Calculated properties

- germanium [Fd-3m], in tension along [110], other stresses relaxed: r2SCAN min. Ge-Ge distance at max. stress (neighbors defined at zero strain) 2.46 angstrom, maximum Ge-Ge distance at maximum stress among pairs that are neighbors at zero strain 2.71 angstrom